Computed values

Formula  Symmetry  Theory  Calculated band gap [eV]  lab value
Zn$_{2}$GeO$_{4}$  Imma, orthorhombic  HISS  4.40  Zn2GeO4 (willemite, R-3): band gap = 4.6 eV